Computed values

formula  case  functional  remark  highest occupied level of the slab relative to the vacuum level before the reaction [eV]  E_LUMO of the slab vs. vacuum (before the step) [eV]  change in the slab's outward dipole per supercell on going from the initial surface to the saddle point [e Å]
a-SiO₂ at a surface coverage of 4.1 OH/nm²  reaction O-H* + O-B(OEt)2* → (O)2B(OEt)* + EtOH (later ligand exchange; following O-H* + B(OEt)3 → O-B(OEt)2* + EtOH; the grafted B is bonded to one O of the surface), 1.45 nm² cell  r²SCAN+rVV10  one patch of a glass that a learned potential made  -7.58  -1.62  0.08